| Compound | Theory | Remark | Result |
|---|---|---|---|
| ZnSe–MgS<sub>0.1875</sub>Se<sub>0.8125</sub> heterointerface on a (110) GaAs substrate | HSE06 + spin-orbit coupling | - | electron barrier from ZnSe into MgS<sub>0.1875</sub>Se<sub>0.8125</sub> 0.452 eV; hole barrier from ZnSe into MgS<sub>0.1875</sub>Se<sub>0.8125</sub> 0.749 eV; computed E<sub>g</sub>(ZnSe) 2.32 eV; computed E<sub>g</sub>(MgS<sub>0.1875</sub>Se<sub>0.8125</sub>) 3.52 eV |
| In<sub>0.5</sub>Ga<sub>0.5</sub>As–In<sub>0.25</sub>Al<sub>0.3125</sub>Ga<sub>0.4375</sub>As<sub>0.6875</sub>P<sub>0.3125</sub> heterointerface on a (001) In<sub>0.375</sub>Ga<sub>0.625</sub>As substrate | HSE06 + spin-orbit coupling | - | electron barrier from In<sub>0.5</sub>Ga<sub>0.5</sub>As into In<sub>0.25</sub>Al<sub>0.3125</sub>Ga<sub>0.4375</sub>As<sub>0.6875</sub>P<sub>0.3125</sub> 0.537 eV; hole barrier from In<sub>0.5</sub>Ga<sub>0.5</sub>As into In<sub>0.25</sub>Al<sub>0.3125</sub>Ga<sub>0.4375</sub>As<sub>0.6875</sub>P<sub>0.3125</sub> 0.244 eV; computed E<sub>g</sub>(In<sub>0.5</sub>Ga<sub>0.5</sub>As) 0.708 eV; computed E<sub>g</sub>(In<sub>0.25</sub>Al<sub>0.3125</sub>Ga<sub>0.4375</sub>As<sub>0.6875</sub>P<sub>0.3125</sub>) 1.49 eV |
| GaAs<sub>0.6875</sub>Sb<sub>0.3125</sub>–In<sub>0.125</sub>Al<sub>0.0625</sub>Ga<sub>0.8125</sub>As<sub>0.6875</sub>Sb<sub>0.3125</sub> heterointerface on a (001) AlAs<sub>0.875</sub>Sb<sub>0.125</sub> substrate | HSE06 + spin-orbit coupling | - | electron barrier from GaAs<sub>0.6875</sub>Sb<sub>0.3125</sub> into In<sub>0.125</sub>Al<sub>0.0625</sub>Ga<sub>0.8125</sub>As<sub>0.6875</sub>Sb<sub>0.3125</sub> -0.0432 eV; hole barrier from GaAs<sub>0.6875</sub>Sb<sub>0.3125</sub> into In<sub>0.125</sub>Al<sub>0.0625</sub>Ga<sub>0.8125</sub>As<sub>0.6875</sub>Sb<sub>0.3125</sub> -0.0431 eV; computed E<sub>g</sub>(GaAs<sub>0.6875</sub>Sb<sub>0.3125</sub>) 0.862 eV; computed E<sub>g</sub>(In<sub>0.125</sub>Al<sub>0.0625</sub>Ga<sub>0.8125</sub>As<sub>0.6875</sub>Sb<sub>0.3125</sub>) 0.775 eV |
| GaN/In0.0625Al0.6875Ga0.25N on GaN(0001) | HSE06 + spin-orbit coupling | - | electron barrier from GaN into In<sub>0.0625</sub>Al<sub>0.6875</sub>Ga<sub>0.25</sub>N 0.610 eV; computed E<sub>g</sub>(GaN) 3.22 eV; computed E<sub>g</sub>(In<sub>0.0625</sub>Al<sub>0.6875</sub>Ga<sub>0.25</sub>N) 4.21 eV |
| Al0.25Ga0.75N/In0.25Ga0.75N on GaN(10−10) | HSE06 + spin-orbit coupling | - | electron barrier from Al<sub>0.25</sub>Ga<sub>0.75</sub>N into In<sub>0.25</sub>Ga<sub>0.75</sub>N -0.823 eV; computed E<sub>g</sub>(Al<sub>0.25</sub>Ga<sub>0.75</sub>N) 3.62 eV; computed E<sub>g</sub>(In<sub>0.25</sub>Ga<sub>0.75</sub>N) 2.43 eV |
| Si<sub>0.5</sub>Ge<sub>0.40625</sub>Sn<sub>0.09375</sub>–Si<sub>0.6875</sub>Ge<sub>0.3125</sub> heterointerface on a (001) Si<sub>0.75</sub>Ge<sub>0.25</sub> substrate | HSE06 + spin-orbit coupling | - | electron barrier from Si<sub>0.5</sub>Ge<sub>0.40625</sub>Sn<sub>0.09375</sub> into Si<sub>0.6875</sub>Ge<sub>0.3125</sub> -0.0264 eV; hole barrier from Si<sub>0.5</sub>Ge<sub>0.40625</sub>Sn<sub>0.09375</sub> into Si<sub>0.6875</sub>Ge<sub>0.3125</sub> 0.421 eV; computed E<sub>g</sub>(Si<sub>0.5</sub>Ge<sub>0.40625</sub>Sn<sub>0.09375</sub>) 0.615 eV; computed E<sub>g</sub>(Si<sub>0.6875</sub>Ge<sub>0.3125</sub>) 1.01 eV |
| In<sub>0.125</sub>Ga<sub>0.875</sub>As<sub>0.125</sub>Sb<sub>0.875</sub>–InAs heterointerface on a (001) GaSb substrate | HSE06 + spin-orbit coupling | - | electron barrier from In<sub>0.125</sub>Ga<sub>0.875</sub>As<sub>0.125</sub>Sb<sub>0.875</sub> into InAs -0.684 eV; hole barrier from In<sub>0.125</sub>Ga<sub>0.875</sub>As<sub>0.125</sub>Sb<sub>0.875</sub> into InAs 0.543 eV; computed E<sub>g</sub>(In<sub>0.125</sub>Ga<sub>0.875</sub>As<sub>0.125</sub>Sb<sub>0.875</sub>) 0.404 eV; computed E<sub>g</sub>(InAs) 0.263 eV |
| GaAs0.0625Sb0.9375/In0.3125Al0.6875As on InP(001) | HSE06 + spin-orbit coupling | - | electron barrier from GaAs<sub>0.0625</sub>Sb<sub>0.9375</sub> into In<sub>0.3125</sub>Al<sub>0.6875</sub>As -0.0866 eV; hole barrier from GaAs<sub>0.0625</sub>Sb<sub>0.9375</sub> into In<sub>0.3125</sub>Al<sub>0.6875</sub>As 1.11 eV; computed E<sub>g</sub>(GaAs<sub>0.0625</sub>Sb<sub>0.9375</sub>) 0.688 eV; computed E<sub>g</sub>(In<sub>0.3125</sub>Al<sub>0.6875</sub>As) 1.71 eV |
| In<sub>0.375</sub>Al<sub>0.1875</sub>Ga<sub>0.4375</sub>N–Al<sub>0.875</sub>Ga<sub>0.125</sub>N heterointerface on a (0001) In<sub>0.0625</sub>Ga<sub>0.9375</sub>N substrate | HSE06 + spin-orbit coupling | - | electron barrier from In<sub>0.375</sub>Al<sub>0.1875</sub>Ga<sub>0.4375</sub>N into Al<sub>0.875</sub>Ga<sub>0.125</sub>N 1.87 eV; computed E<sub>g</sub>(In<sub>0.375</sub>Al<sub>0.1875</sub>Ga<sub>0.4375</sub>N) 2.20 eV; computed E<sub>g</sub>(Al<sub>0.875</sub>Ga<sub>0.125</sub>N) 4.66 eV |
| In0.4375Ga0.5625Sb/In0.3125Al0.375Ga0.3125Sb on In0.125Al0.875Sb(001) | HSE06 + spin-orbit coupling | - | electron barrier from In<sub>0.4375</sub>Ga<sub>0.5625</sub>Sb into In<sub>0.3125</sub>Al<sub>0.375</sub>Ga<sub>0.3125</sub>Sb 0.396 eV; hole barrier from In<sub>0.4375</sub>Ga<sub>0.5625</sub>Sb into In<sub>0.3125</sub>Al<sub>0.375</sub>Ga<sub>0.3125</sub>Sb 0.196 eV; computed E<sub>g</sub>(In<sub>0.4375</sub>Ga<sub>0.5625</sub>Sb) 0.279 eV; computed E<sub>g</sub>(In<sub>0.3125</sub>Al<sub>0.375</sub>Ga<sub>0.3125</sub>Sb) 0.872 eV |
| In<sub>0.1875</sub>Ga<sub>0.8125</sub>As<sub>0.6875</sub>Sb<sub>0.3125</sub>–Al<sub>0.75</sub>Ga<sub>0.25</sub>As<sub>0.5625</sub>Sb<sub>0.4375</sub> heterointerface on a (001) InP substrate | HSE06 + spin-orbit coupling | - | electron barrier from In<sub>0.1875</sub>Ga<sub>0.8125</sub>As<sub>0.6875</sub>Sb<sub>0.3125</sub> into Al<sub>0.75</sub>Ga<sub>0.25</sub>As<sub>0.5625</sub>Sb<sub>0.4375</sub> 0.690 eV; hole barrier from In<sub>0.1875</sub>Ga<sub>0.8125</sub>As<sub>0.6875</sub>Sb<sub>0.3125</sub> into Al<sub>0.75</sub>Ga<sub>0.25</sub>As<sub>0.5625</sub>Sb<sub>0.4375</sub> 0.284 eV; computed E<sub>g</sub>(In<sub>0.1875</sub>Ga<sub>0.8125</sub>As<sub>0.6875</sub>Sb<sub>0.3125</sub>) 0.569 eV; computed E<sub>g</sub>(Al<sub>0.75</sub>Ga<sub>0.25</sub>As<sub>0.5625</sub>Sb<sub>0.4375</sub>) 1.54 eV |
| In<sub>0.25</sub>Ga<sub>0.75</sub>As–AlAs heterointerface on a (001) GaAs substrate | HSE06 + spin-orbit coupling | - | electron barrier from In<sub>0.25</sub>Ga<sub>0.75</sub>As into AlAs 0.345 eV; hole barrier from In<sub>0.25</sub>Ga<sub>0.75</sub>As into AlAs 0.677 eV; computed E<sub>g</sub>(In<sub>0.25</sub>Ga<sub>0.75</sub>As) 0.950 eV; computed E<sub>g</sub>(AlAs) 1.97 eV |
| In<sub>0.25</sub>Ga<sub>0.75</sub>As–In<sub>0.125</sub>Al<sub>0.875</sub>P heterointerface on a (001) GaAs substrate | HSE06 + spin-orbit coupling | - | electron barrier from In<sub>0.25</sub>Ga<sub>0.75</sub>As into In<sub>0.125</sub>Al<sub>0.875</sub>P 0.0683 eV; hole barrier from In<sub>0.25</sub>Ga<sub>0.75</sub>As into In<sub>0.125</sub>Al<sub>0.875</sub>P 0.931 eV; computed E<sub>g</sub>(In<sub>0.25</sub>Ga<sub>0.75</sub>As) 0.950 eV; computed E<sub>g</sub>(In<sub>0.125</sub>Al<sub>0.875</sub>P) 1.95 eV |
| In<sub>0.375</sub>Ga<sub>0.625</sub>As–Al<sub>0.5</sub>Ga<sub>0.5</sub>As heterointerface on a (001) In<sub>0.125</sub>Al<sub>0.875</sub>As substrate | HSE06 + spin-orbit coupling | - | electron barrier from In<sub>0.375</sub>Ga<sub>0.625</sub>As into Al<sub>0.5</sub>Ga<sub>0.5</sub>As 0.730 eV; hole barrier from In<sub>0.375</sub>Ga<sub>0.625</sub>As into Al<sub>0.5</sub>Ga<sub>0.5</sub>As 0.348 eV; computed E<sub>g</sub>(In<sub>0.375</sub>Ga<sub>0.625</sub>As) 0.788 eV; computed E<sub>g</sub>(Al<sub>0.5</sub>Ga<sub>0.5</sub>As) 1.87 eV |
| Ge–In<sub>0.25</sub>Ga<sub>0.75</sub>As heterointerface on a (110) GaAs substrate | HSE06 + spin-orbit coupling | this method failed a lab check: barrier for electrons | electron barrier from Ge into In<sub>0.25</sub>Ga<sub>0.75</sub>As -0.166 eV |
| Al0.25Ga0.75As/In0.125Ga0.875As0.6875Sb0.3125 on GaAs(001) | HSE06 + spin-orbit coupling | - | electron barrier from Al<sub>0.25</sub>Ga<sub>0.75</sub>As into In<sub>0.125</sub>Ga<sub>0.875</sub>As<sub>0.6875</sub>Sb<sub>0.3125</sub> -0.212 eV; hole barrier from Al<sub>0.25</sub>Ga<sub>0.75</sub>As into In<sub>0.125</sub>Ga<sub>0.875</sub>As<sub>0.6875</sub>Sb<sub>0.3125</sub> -0.667 eV; computed E<sub>g</sub>(Al<sub>0.25</sub>Ga<sub>0.75</sub>As) 1.62 eV; computed E<sub>g</sub>(In<sub>0.125</sub>Ga<sub>0.875</sub>As<sub>0.6875</sub>Sb<sub>0.3125</sub>) 0.745 eV |